Q: What does DD-r2SCAN give for N on the Al site (N$_\text{Al}$) in wurtzite aluminum nitride (net magnetization 0 μB (q = 0), 1 μB (q = -1), metastable geometry for q = -1) (remark: a lower electronic state was found; such values missed their lab check)?
A: The relaxation energy (charge 0, from the geometry of charge -1) is 1.35 eV, the Huang Rhys factor (charge 0, from the geometry of charge -1) is 20, the effective phonon energy (charge 0, along the 0/-1 configuration coordinate) is 65 meV, the relaxation energy (charge -1, from the geometry of charge 0) is 2.69 eV, the Huang Rhys factor (charge -1, from the geometry of charge 0) is 61 and the effective phonon energy (charge -1, along the 0/-1 configuration coordinate) is 42 meV.

Task: estimate the rev-vdW-DF2 result for the reaction CCH2CH2CCCH2CHC* → CH2CCCH2CHC* + CH2C* on Ir(211).
Answer: C-C distance in the transition state (breaking bond) 2.58 Å, magnitude of the transition state's imaginary frequency (rigid slab) 340 cm-1, net Bader charge on the adsorbate in the transition state -0.83 e and zero-point correction to the forward barrier -0.15 eV

Q: What does ωB97M-V//ωB97X-D3(BJ) give for the gas-phase dissociative ionization e⁻ + InMe2(NEt2) → InMe(NEt2)⁺ + CH3 + 2 e⁻ (remark: not checked against measurements)?
A: The thermochemical threshold energy at 0 K is 8.42 eV.

Q: What does ωB97X-D3(BJ) give for gaseous GaClI2⁻ (doublet, anion of: chlorodiiodogallium)?
A: The Hirshfeld charge on the Ga atom is 0.08 e, the Hirshfeld charge on the Cl atom is -0.37 e, the Hirshfeld charge on each I atom is -0.36 e, the Hirshfeld spin population on the Ga atom is 0.60, the Hirshfeld spin population on the Cl atom is 0.09 and the Hirshfeld spin population on each I atom is 0.15.

Task: estimate the GGA-PBEsol result for the band of the rock of GeH3 bonded to Ge (2 modes per cell) at the reacting site after the step GeH4(g) → GeH3* + H* (at neighbouring atoms of two dimers in one row (bare Ge and bare Ge)) on clean Si(001)-2×1 (2.4 nm² cell) (remark: the product may have lower forms).
Answer: harmonic wavenumber (intensity-weighted mean) 442 cm-1

Q: What does transition-state theory on rev-vdW-DF2//r2SCAN+rVV10 give for the etch step (*O)3Si(OH) + HF(g) → (*O)3SiF + H2O(g) (HF replacing OH) on OH-covered amorphous SiO$_{2}$ (4.1 nm⁻²) (site with one Si atom initially bonded to four O atoms (1.60, 1.63, 1.64, 1.64 Å), 1.45 nm² surface cell) (remark: r2SCAN+rVV10 missed its lab check on barriers; one patch of a glass that a learned potential made; one site of one small amorphous model; the surface is metastable, as it has a lower form)?
A: The log10 of the rate of crossing the barrier in s⁻¹ (from the gas at 1 Torr, per free site, 25 °C) is -9.2, the log10 of the rate of crossing the barrier in s⁻¹ (from the gas at 1 Torr, per free site, 250 °C) is -4.2, the log10 of the rate of crossing the barrier in s⁻¹ (from the gas at 1 Torr, per free site, 600 °C) is -1.5, the log10 of the rate constant of crossing the barrier in s⁻¹ (from the adsorbed state, 25 °C) is -7.0, the log10 of the rate constant of crossing the barrier in s⁻¹ (from the adsorbed state, 250 °C) is 1.3 and the log10 of the rate constant of crossing the barrier in s⁻¹ (from the adsorbed state, 600 °C) is 5.7.

Q: What does HSE06 ΔSCF give for an O atom (bonded to 2 Si at 1.63 to 1.64 Å with an angle of 125°; 3.0 Å from the defect's centre; 2.8 Å into the amorphous SiO2 from the interface) at a Si dangling bond (backed by three C) with added F (charge 0; 0.3 Å into the amorphous SiO2 from the interface) in a stack of SiO$_{2}$ on (1$\bar{1}$00) 4H-SiC (remark: atoms' shifts narrowly missed their lab check; one small model of the interface)?
A: The core-level O 1s binding-energy shift (relative to the same atom without the defect) is -0.09 eV.

Q: What does r²SCAN give for polar orthorhombic (Pca21) ZrO2 with Y on 12.5% of the cation sites and Nb on 12.5% of the cation sites (stress-free, one quasi-random Zr24Y4Nb4O64 cell, uniform polarization reversal with the polar and spacer layers swapping roles) (remark: not checked against measurements)?
A: The switching barrier is 19.8 meV per formula unit, the energy of the reversed state relative to the start, with the dopants left in place is -5.7 meV per formula unit and the spontaneous polarization (half the charge switched along c) is 48.8 μC/cm².

Q: What does ωB97X-D3(BJ) give for the gas-phase ligand exchange Nb((CH3)3CN)(N(CH3)2)3 + SiH2Cl2 → Nb((CH3)3CN)(N(CH3)2)2Cl + SiH2ClN(CH3)2?
A: The Nb-N distance (reacting bond in the first reactant) is 2.00 Å, the Nb-N Mayer bond order (reacting bond in the first reactant) is 0.85, the Hirshfeld charge on the Nb in the first reactant is 0.78 e, the Si-Cl distance (reacting bond in the second reactant) is 2.04 Å, the Si-Cl Mayer bond order (reacting bond in the second reactant) is 1.18 and the Hirshfeld charge on the Si in the second reactant is 0.35 e.

Q: What does rev-vdW-DF2 give for a supported Ru_4 cluster on bare α-MoO$_{3}$(010) (lowest total energy among the structures sampled, no cluster-surface reaction) (remark: the same calculation in r2SCAN+rVV10 missed its lab check)?
A: The binding energy per atom against isolated adatoms (positive if bound) is 0.91 eV, the energy per atom relative to the bulk metal is 2.05 eV, the binding energy per atom against free atoms (positive if bound) is 5.11 eV and the energy to split into adsorbed clusters of 2 and 2 atoms is 0.63 eV.

Task: estimate the HSE06 ΔSCF on r2SCAN+rVV10 geometries result for amorphous HfO2 with 6.7 OH per nm² (remark: its lab check passed, but had no case like this; one small patch, and a learned potential made the glass; its calibration, in a metal, may not carry over).
Answer: core-level Hf 4f7/2 binding energy (interior line, about 6 Å deep, from the vacuum level, calibrated to one measured line) 20.50 eV

Q: What does r2SCAN with HSE06 band edges give for Mo on the Si site (Mo$_\text{Si}$) in 4H-silicon carbide (substitutional site 2a, coordination number 4 with C ligands, mean bond length at the site 1.88 Å)?
A: The highest stable charge is 2 e and the lowest stable charge is 0.00 e.